HSE06+SOC gives the CdS1−xTex (x = 0.25)/In0.375Al0.3125Ga0.3125As heterojunction (substrate: InP(110)) a VBM of the first layer relative to the second layer of -0.557 eV, a theoretical energy gap of the first layer of 1.38 eV and a theoretical energy gap of the second layer of 1.08 eV.
r2SCAN+rVV10 with HSE06 band edges gives CaO(100) [Fm-3m] on top of BaF2(110) [Fm-3m], lattice match 2 a VBM of the film relative to the substrate of 3.68 eV and a CBM of the film relative to the substrate of 0.162 eV.
HSE06+SOC predicts that the ZnxMg1−xSe (x = 0.8125)/CdS1−xSex (x = 0.5625) heterojunction (substrate: InP(110)) has a CBM of the second layer relative to the first layer of -0.517 eV, a VBM of the first layer relative to the second layer of 0.0180 eV, a theoretical energy gap of the first layer of 2.11 eV and a theoretical energy gap of the second layer of 1.61 eV.
r2SCAN+rVV10 with HSE06 band edges predicts that P63mc GaN(11-20) on Pbcn CaNb2O6(100) has a VBM of the film relative to the substrate of 1.24 eV and a CBM of the film relative to the substrate of -0.845 eV.